DFT results

gas-phase reaction BBr(NH2)2 + NH3 → B(NH2)3 + HBr by ωB97M-V//ωB97X-D3(BJ) -> reaction enthalpy at 298 K 6.6 kJ/mol, Gibbs energy of reaction at 100 °C and 1 bar 2.2 kJ/mol, Gibbs energy of reaction at 200 °C and 1 bar 1.5 kJ/mol, Gibbs energy of reaction at 300 °C and 1 bar 0.7 kJ/mol, Gibbs energy of reaction at 400 °C and 1 bar -0.1 kJ/mol
W(001)/o-Hf0.5Zr0.5O2/W(001) capacitor, Zr atom (bonded to 4 O at 1.99 to 2.34 Å and 1 N at 2.11 Å; bonded to the added N; 2.3 Å into the orthorhombic Hf0.5Zr0.5O2 from the electrode's outer plane that the polarization points away from) at N on O's site (1.8 Å into the orthorhombic Hf0.5Zr0.5O2 from the electrode's outer plane that the polarization points away from) in a stack by LAK ΔSCF on r²SCAN geometries (remark: atoms' shifts narrowly missed their lab check; one small model of the interface; a final state screened by an electron from the metal, up to 1 eV under the poorly screened one; the oxide's binding energies are probably too high) -> difference of the Zr 3d binding energy from that of gaseous ZrF4 (the solid's counted from the Fermi level, and the gas's from the vacuum level) -9.69 eV